| crystal | symmetry | theory | bulk modulus [GPa] |
|---|---|---|---|
| NaEuTi2O6 | Pmc21 | r2SCAN meta-GGA | 158 |
| Ni8Pd4Te5 | I4/m, no. 87 | r2SCAN meta-GGA | 133 |
| Han purple (BaCuO6Si2) | I4/mmm, no. 139 | r2SCAN+rVV10 | 90 |
| ZrTa2Si6 | C222 | r2SCAN meta-GGA | 174 |
| NaTaO3 | Im-3 | r2SCAN meta-GGA | 147 |
| AuRbS | Pnma, no. 62 | r2SCAN+rVV10 | 12 |
| Sm2Zn17 | R-3m, no. 166 | DFT (PBE) | 81 |
| NaNbSe2 | P63/mmc, no. 194 | r2SCAN meta-GGA | 68 |
| CuGdPb | P63/mmc, no. 194 | r2SCAN meta-GGA | 73 |
| Au2Hf2Sn | P42/mnm, no. 136 | r2SCAN meta-GGA | 141 |
| VRhAs | Pnma | r2SCAN meta-GGA | 170 |
| ErAl3C3 | Pnma | r2SCAN meta-GGA | 171 |
| Pt2B | Pnnm | r2SCAN meta-GGA | 241 |
| Ni2SbTe2Tl | P63/mmc, no. 194 | r2SCAN meta-GGA | 57 |
| Ca3Ir4Si4 | I-43m, no. 217 | DFT (PBE) | 133 |
| rhombohedral CsF3Pb | - | r2SCAN+rVV10 | 37 |